Calculated properties

compound	symmetry	system	theory	E_strain [meV/atom]	uniaxial normal stress (compression negative) [GPa]
Mg4SnGeSi2N8	P1	ε_[100] = +1.5%, uniaxial	PET-OMAD-S (machine-learned potential)	1.660	3.107
BaSrGa4Te8	C2	ε_[001] = +1.5%, uniaxial	DFT-PBEsol	0.831	0.595